DFT results

Crystal	Space group	System	Theory	Remark	Surface energy [J/m2]
Li2NbBiO6	R-3	(11-20) surface, 10.4 Å film	PBE	doubtful: it includes the strain energy of another functional's geometry	0.8
NiAs-type NiBi	P63/mmc	(10-10) surface, 3.6 Å film	PET-OMat-S (machine-learned potential)	-	0.6
Hf2CoCuGe2	R3m	(11-20) surface, 8.2 Å film	PBE	doubtful: it includes the strain energy of another functional's geometry	2.0
(0001) trigonal Te surface	-	9.9 Å film	LDA	-	0.5